Crystal, Functional, Remark, Result
a single Ta adatom on Rh(100), transition-state theory on RPBE with r2SCAN+rVV10's prefactor, "the same calculation in r2SCAN+rVV10 missed its lab check on barriers; the adatom is metastable, as it's lower once it enters or rearranges the surface", single-path hopping rate in the most favorable direction at 25 °C 4.9e-10 s⁻¹; single-path hopping rate in the most favorable direction at 100 °C 1.1e-05 s⁻¹; single-path hopping rate in the most favorable direction at 250 °C 0.96 s⁻¹; single-path hopping rate in the most favorable direction at 400 °C 530 s⁻¹
H/Nb(100) (single adatom), transition-state theory on r2SCAN+rVV10, this method missed its lab check on barriers, single-path hopping rate in the most favorable direction at 25 °C 9e+08 s⁻¹; single-path hopping rate in the most favorable direction at 100 °C 6.2e+09 s⁻¹; single-path hopping rate in the most favorable direction at 250 °C 5.8e+10 s⁻¹; single-path hopping rate in the most favorable direction at 400 °C 2e+11 s⁻¹
"Pt/Ti(0001) (single adatom, 1.5% biaxial tensile strain)", transition-state theory on RPBE with PBEsol's prefactor, not checked against measurements, single-path hopping rate in the most favorable direction at 25 °C 2.2e+08 s⁻¹; single-path hopping rate in the most favorable direction at 100 °C 1.4e+09 s⁻¹; single-path hopping rate in the most favorable direction at 250 °C 1.2e+10 s⁻¹; single-path hopping rate in the most favorable direction at 400 °C 3.8e+10 s⁻¹
Os/W(100) (single adatom), transition-state theory on PBEsol with r2SCAN+rVV10's prefactor, the same calculation in r2SCAN+rVV10 missed its lab check on barriers, single-path hopping rate in the most favorable direction at 25 °C 1.8e-22 s⁻¹; single-path hopping rate in the most favorable direction at 100 °C 1.2e-15 s⁻¹; single-path hopping rate in the most favorable direction at 250 °C 7.7e-08 s⁻¹; single-path hopping rate in the most favorable direction at 400 °C 0.0016 s⁻¹
Au/Hf(0001) (single adatom), transition-state theory on RPBE with PBEsol's prefactor, the same calculation in r2SCAN+rVV10 missed its lab check on barriers; the slab's magnetism may be an artefact, single-path hopping rate in the most favorable direction at 25 °C 4.2e+08 s⁻¹; single-path hopping rate in the most favorable direction at 100 °C 2.1e+09 s⁻¹; single-path hopping rate in the most favorable direction at 250 °C 1.4e+10 s⁻¹; single-path hopping rate in the most favorable direction at 400 °C 3.8e+10 s⁻¹
a single Fe adatom on Mg(0001), transition-state theory on PBEsol with r2SCAN+rVV10's prefactor, "the same calculation in r2SCAN+rVV10 missed its lab check on barriers; only a scale, as the barrier is under 3 kT", single-path hopping rate in the most favorable direction at 25 °C 1.4e+11 s⁻¹; single-path hopping rate in the most favorable direction at 100 °C 2.3e+11 s⁻¹; single-path hopping rate in the most favorable direction at 250 °C 4e+11 s⁻¹; single-path hopping rate in the most favorable direction at 400 °C 5.4e+11 s⁻¹
Pd/Os(0001) (single adatom), transition-state theory on r2SCAN+rVV10, this method missed its lab check on barriers, single-path hopping rate in the most favorable direction at 25 °C 5.1e+08 s⁻¹; single-path hopping rate in the most favorable direction at 100 °C 2.7e+09 s⁻¹; single-path hopping rate in the most favorable direction at 250 °C 1.8e+10 s⁻¹; single-path hopping rate in the most favorable direction at 400 °C 5.3e+10 s⁻¹
Pd/Ag(100) (single adatom), transition-state theory on r2SCAN+rVV10, this method missed its lab check on barriers, single-path hopping rate in the most favorable direction at 25 °C 0.017 s⁻¹; single-path hopping rate in the most favorable direction at 100 °C 13 s⁻¹; single-path hopping rate in the most favorable direction at 250 °C 23000 s⁻¹; single-path hopping rate in the most favorable direction at 400 °C 1.5e+06 s⁻¹
"B/MgO(100) (single adatom, bare surface)", transition-state theory on PBEsol with r2SCAN+rVV10's prefactor, the same calculation in r2SCAN+rVV10 missed its lab check on barriers, single-path hopping rate in the most favorable direction at 25 °C 4.4e-08 s⁻¹; single-path hopping rate in the most favorable direction at 100 °C 0.00052 s⁻¹; single-path hopping rate in the most favorable direction at 250 °C 24 s⁻¹; single-path hopping rate in the most favorable direction at 400 °C 9300 s⁻¹
Mg/Mo(100) (single adatom), transition-state theory on RPBE with PBEsol's prefactor, the same calculation in r2SCAN+rVV10 missed its lab check on barriers; the program warned about an electronic state, single-path hopping rate in the most favorable direction at 25 °C 200000 s⁻¹; single-path hopping rate in the most favorable direction at 100 °C 6.4e+06 s⁻¹; single-path hopping rate in the most favorable direction at 250 °C 3.3e+08 s⁻¹; single-path hopping rate in the most favorable direction at 400 °C 2.9e+09 s⁻¹
"Ti/Ta(110) (single adatom, 3% biaxial tensile strain)", transition-state theory on RPBE with r2SCAN+rVV10's prefactor, not checked against measurements; functionals disagree on its spin, single-path hopping rate in the most favorable direction at 25 °C 7.7e+06 s⁻¹; single-path hopping rate in the most favorable direction at 100 °C 9.8e+07 s⁻¹; single-path hopping rate in the most favorable direction at 250 °C 1.8e+09 s⁻¹; single-path hopping rate in the most favorable direction at 400 °C 8.8e+09 s⁻¹
Zr/Al(111) (single adatom), transition-state theory on r2SCAN+rVV10, "this method missed its lab check on barriers; only a scale, as the barrier is under 3 kT", single-path hopping rate in the most favorable direction at 250 °C 1.3e+11 s⁻¹; single-path hopping rate in the most favorable direction at 400 °C 2.3e+11 s⁻¹
"Zn/InAs(110) (single adatom, bare surface)", transition-state theory on r2SCAN+rVV10, this method missed its lab check on barriers, single-path hopping rate in the most favorable direction at 25 °C 20000 s⁻¹; single-path hopping rate in the most favorable direction at 100 °C 900000 s⁻¹; single-path hopping rate in the most favorable direction at 250 °C 6.9e+07 s⁻¹; single-path hopping rate in the most favorable direction at 400 °C 7.7e+08 s⁻¹
W monomer on Cu(100) with a quarter of the first-layer atoms replaced by Ga, transition-state theory on r2SCAN+rVV10, "not checked against measurements; the adatom is metastable, as it's lower once it enters or rearranges the surface; functionals disagree on its spin; the added element's arrangement is assumed", single-path hopping rate in the most favorable direction at 25 °C 4.6 s⁻¹; single-path hopping rate in the most favorable direction at 100 °C 1000 s⁻¹; single-path hopping rate in the most favorable direction at 250 °C 490000 s⁻¹; single-path hopping rate in the most favorable direction at 400 °C 1.5e+07 s⁻¹
Pt adatom on single-layer 1T-HfSe2, transition-state theory on r2SCAN+rVV10, this method missed its lab check on barriers, single-path hopping rate in the most favorable direction at 25 °C 140 s⁻¹; single-path hopping rate in the most favorable direction at 100 °C 16000 s⁻¹; single-path hopping rate in the most favorable direction at 250 °C 3.4e+06 s⁻¹; single-path hopping rate in the most favorable direction at 400 °C 6.7e+07 s⁻¹
Mo monomer on Ru(0001) with a quarter of the first-layer atoms replaced by Mg, transition-state theory on PBEsol, not checked against measurements; the added element's arrangement is assumed, single-path hopping rate in the most favorable direction at 250 °C 1e-11 s⁻¹
a single Ni adatom on Pt(111) under 3% of biaxial compression, transition-state theory on PBEsol with r2SCAN+rVV10's prefactor, not checked against measurements, single-path hopping rate in the most favorable direction at 25 °C 7e+08 s⁻¹; single-path hopping rate in the most favorable direction at 100 °C 3.8e+09 s⁻¹; single-path hopping rate in the most favorable direction at 250 °C 2.6e+10 s⁻¹; single-path hopping rate in the most favorable direction at 400 °C 7.5e+10 s⁻¹